orthorhombic AlPoCl (Pnnm, orthorhombic); r2SCAN+rVV10; energy above hull 5 meV/atom; cohesive energy 3.47 eV/atom; density 4.88 g/cm³; formation energy with spin-orbit coupling -0.899 eV/atom